DFT results

## orthorhombic BaClNPb (Pmm2)
rVV10 results
electronic density of states near the Fermi level (within about 0.2 eV): 0.285 states/eV per atom
⟨v_F⟩: 3.878 10⁵ m/s